Relaxed structures from a DFT study of the ligand transfer F* + AlCl3 → Cl* + AlFCl2, which hands Cl to a top Zr atom (originally bonded to 6 F) on β-ZrF4(100)

They can include metastable forms and reference structures, such as a clean host or a free molecule. Learned potentials proposed many of the starting structures, and made any amorphous part.

A slab (AlCl3F128Zr32), relaxed in r2SCAN+rVV10 with the first 54 atoms held:
164
Lattice="12.5928 0 0 3.1541 12.1914 0 0 0 30" pbc="T T F"
F 8.293 0.229 6.013
F 3.203 1.425 6
F 3.574 6.325 6.014
F 11.076 7.521 6
F 10.513 4.226 6.604
F 6.764 6.041 6.618
F 5.794 10.322 6.604
F 14.638 12.137 6.618
F 1.495 4.386 6.896
F 9.369 10.482 6.896
F 5.878 0.895 7.079
F 13.751 6.991 7.079
F 4.005 3.724 7.285
F 11.879 9.819 7.285
Zr 4.113 1.719 7.613
Zr 2.83 5.574 7.57
Zr 11.987 7.815 7.613
Zr 10.704 11.67 7.57
F 10.845 2.102 8.087
F 6.126 8.197 8.088
F 8.74 5.354 8.188
F 4.021 11.45 8.188
F 11.486 5.972 8.32
F 6.767 12.068 8.32
F 4.787 5.819 8.4
F 12.66 11.915 8.4
Zr 11.532 0.152 8.48
Zr 10.416 4.125 8.471
Zr 6.812 6.248 8.48
Zr 5.697 10.221 8.471
F 7.436 0.999 9.049
F 2.662 2.151 9
F 2.717 7.094 9.049
F 10.536 8.247 9.001
F 0.376 1.393 9.327
F 5.309 2.244 9.284
F 8.855 3.015 9.265
F 12.305 3.808 9.312
F 6.688 4.335 9.289
F 8.249 7.488 9.327
F 13.182 8.34 9.285
F 4.135 9.111 9.265
F 7.586 9.904 9.312
F 14.561 10.431 9.289
F 2.225 4.56 9.396
F 10.1 10.656 9.396
F 10.72 0.757 10.428
Zr 7.088 2.545 10.386
Zr 1.327 2.974 10.4
F 10.132 5.055 10.414
F 6.001 6.853 10.428
Zr 2.369 8.641 10.386
Zr 9.201 9.069 10.4
F 5.413 11.15 10.414
F 6.227 0.951 11.448
F 8.032 4.058 11.446
F 14.068 7.052 11.436
F 1.828 1.19 11.453
F 8.646 1.65 11.485
F 3.087 3.345 11.501
F 13.389 4.645 11.534
F 9.708 7.29 11.451
F 3.914 7.731 11.491
F 10.975 9.445 11.477
F 3.307 10.146 11.475
F 8.671 10.738 11.546
F 12.283 2.458 11.569
F 5.629 3.483 11.558
F 7.564 8.554 11.564
F 13.496 9.566 11.553
Zr 9.377 5.385 12.339
F 12.21 0.091 12.379
Zr 10.61 1.463 12.366
F 10.293 3.486 12.399
F 7.487 6.193 12.359
Zr 5.879 7.56 12.368
F 5.57 9.58 12.369
Zr 4.661 11.484 12.352
F 12.962 11.778 12.739
F 5.092 5.684 12.762
F 11.386 5.686 12.781
F 6.661 11.776 12.776
F 4.606 1.785 13.112
F 2.687 5.178 13.139
Zr 13.404 5.992 13.15
F 10.565 11.279 13.13
Zr 4.302 3.816 13.179
F 12.472 7.89 13.179
Zr 12.173 9.915 13.167
Zr 8.676 12.087 13.155
F 2.186 7.382 13.942
F 1.495 0.66 13.977
F 6.896 1.226 14.018
F 9.282 1.756 13.961
F 13.085 4.029 14.014
F 8.579 4.311 13.99
F 9.359 6.728 13.961
F 4.582 7.897 13.994
F 10.485 8.942 13.966
F 14.108 9.771 14.047
F 11.794 1.853 14.1
F 2.685 2.831 14.068
F 6.207 3.608 14.092
F 7.088 7.975 14.067
F 8.345 10.18 14.058
F 3.961 10.417 14.06
F 4.813 0.248 15.082
Zr 0.97 2.328 15.142
Zr 7.835 2.695 15.127
F 4.17 4.623 15.103
F 12.8 6.268 15.095
Zr 8.856 8.41 15.1
Zr 3.068 8.831 15.136
F 12.033 10.645 15.125
F 9.629 3.198 16.006
F 10.516 7.55 16.114
F 8.319 0.904 16.248
F 1.892 3.923 16.222
F 8.092 6.826 16.236
F 3.432 7.008 16.2
F 13.904 8.321 16.23
F 9.755 9.956 16.249
F 0.237 0.65 16.264
F 2.598 1.472 16.262
F 6.124 2.216 16.267
F 4.828 9.067 16.275
F 7.433 9.185 16.433
F 2.691 10.376 16.438
F 12.228 3.042 16.503
F 7.429 4.263 16.487
Zr 4.512 1.155 17.036
Zr 3.325 5.132 17.046
F 11.409 5.31 16.965
Zr 12.337 7.173 17.044
Zr 11.21 11.179 17.089
F 6.793 11.447 17.133
F 5.389 5.67 17.159
F 4.118 3.206 17.323
F 11.905 9.213 17.411
F 13.248 11.465 17.436
F 9.36 12.145 17.351
F 14.042 6.037 17.477
F 10.906 1.511 17.898
Zr 10.589 3.601 17.875
Zr 7.302 5.751 17.883
Zr 6.049 9.684 17.895
Zr 15.199 11.967 17.918
F 4.537 11.08 18.009
F 9.266 5.404 18.192
F 6.751 7.668 18.342
F 8.895 2.974 18.556
F 11.836 7.036 18.846
F 4.335 1.106 18.898
F 3.505 5.198 18.909
F 4.448 8.735 18.972
F 11.147 11.232 18.962
F 14.907 10.303 19.19
F 11.648 3.874 19.403
F 6.965 10.082 19.481
F 6.819 5.055 19.552
Cl 0.387 0.916 19.753
Al 3.197 9.119 20.162
Cl 14.518 7.496 20.359
Cl 4.124 10.04 21.767
